Q: What does r2SCAN+rVV10 give for LiBa3Sn3 [C2/m]?
A: The density is 5.10 g/cm³, the energy above competing phases is 16 meV/atom, the cohesive energy is 3.44 eV/atom and the states at Fermi level is 0.39 per eV per atom.

Q: What does r²SCAN give for DyNiSn4 [Cmmm]?
A: The density is 8.34 g/cm³, the energy above competing phases is 55 meV/atom and the states at Fermi level is 0.37 per eV per atom.

Q: What does r2SCAN+rVV10 give for AgBi15Ge16Te48 [C2]?
A: The density is 6.50 g/cm³, the energy above competing phases is 9 meV/atom, the cohesive energy is 3.00 eV/atom and the states at Fermi level is 0.18 per eV per atom.

Q: What does r2SCAN+rVV10 give for CuMnInSe3 [Cm]?
A: The density is 5.35 g/cm³, the energy above competing phases is 24 meV/atom and the cohesive energy is 3.70 eV/atom.

Q: What does r²SCAN give for Mg7NbBe8Si16P32 [I-4]?
A: The density is 2.46 g/cm³, the energy above competing phases is 99 meV/atom and the cohesive energy is 4.02 eV/atom.

Task: estimate the r²SCAN result for Ac2HgCd [Fm-3m].
Answer: density 9.58 g/cm³, energy above competing phases 6 meV/atom, cohesive energy 2.59 eV/atom and states at Fermi level 1.04 per eV per atom

Q: What does r2SCAN+rVV10 give for MnPS3 [C2/m]?
A: The density is 2.96 g/cm³, the energy above competing phases is -86 meV/atom and the cohesive energy is 3.92 eV/atom.

Q: What does r2SCAN+rVV10 give for Ta5Te2 [I4/mmm]?
A: The density is 13.01 g/cm³, the energy above competing phases is -2 meV/atom, the cohesive energy is 6.90 eV/atom and the states at Fermi level is 0.55 per eV per atom.

Q: What does r2SCAN+rVV10 give for Rb2CdSnTe4 [I-42m]?
A: The density is 5.28 g/cm³, the energy above competing phases is -34 meV/atom and the cohesive energy is 2.86 eV/atom.

Task: estimate the r²SCAN result for Na3Sr2SbO6 [Fddd].
Answer: density 4.45 g/cm³, energy above competing phases 11 meV/atom and cohesive energy 4.41 eV/atom

Q: What does r²SCAN give for TaAg8Ge7Si8P24 [Cm]?
A: The density is 4.31 g/cm³, the energy above competing phases is 69 meV/atom and the cohesive energy is 3.76 eV/atom.

Q: What does r²SCAN give for Ga2Ti2O7 [P21/c]?
A: The density is 4.18 g/cm³, the energy above competing phases is 97 meV/atom and the cohesive energy is 5.84 eV/atom.

Q: What does r²SCAN give for Cu4Au3Al [P4/mmm]?
A: The density is 12.79 g/cm³, the energy above competing phases is 26 meV/atom, the cohesive energy is 3.81 eV/atom and the states at Fermi level is 0.29 per eV per atom.

Task: estimate the r2SCAN+rVV10 result for rhombohedral LaOF.
Answer: density 6.10 g/cm³, energy above competing phases -54 meV/atom and cohesive energy 6.86 eV/atom
Experiment gives LaOF (phase not stated) a density of 6.02 g/cm³.

Q: What does r²SCAN give for Zr2C [P-3m1]?
A: The density is 6.18 g/cm³, the energy above competing phases is 45 meV/atom, the cohesive energy is 7.03 eV/atom and the states at Fermi level is 0.50 per eV per atom.

Q: What does r2SCAN+rVV10 give for Tl2PbS2 [R-3m]?
A: The density is 7.94 g/cm³, the energy above competing phases is 1 meV/atom and the cohesive energy is 3.29 eV/atom.